First-principles data

Within r²SCAN+rVV10, the (001) surface of ZnC4N2H14Cl4 in P21/c (remark: the crystal distorts in a learned potential) is found to have a semilocal ionisation energy of 7.31 eV and a semilocal electron affinity of 2.82 eV.
Within r2SCAN, Zn15Ag2La2 in No. 166 is found to have a density of 7.74 g/cm³, an energy above competing phases of -3 meV/atom, a cohesive energy of 2.16 eV/atom and a states at Fermi level of 0.37 per eV per atom.
Nb8Zn15HgN24 in No. 1 was studied in r²SCANh, where its net magnetic moment equals 0.00 μB per atom.
In3AsO7 in P21/m was studied in r2SCAN, where its formation energy equals -1.69 eV per atom.
RuMg2Gd in No. 63 was studied in r2SCAN, where its bulk modulus equals 66 GPa.
Within vdW-DF3-opt2, Bi2AsS2 in No. 12 is found to have a density of 7.21 g/cm³ and an energy above competing phases of 23 meV/atom.
A (0001) slab of V5P3N in No. 193 was studied in r2SCAN, where its surface energy equals 1.48 J/m².
Within r²SCAN+rVV10, a (103) slab of Zr2ScN3 in No. 71 is found to have a work function of 2.07 eV.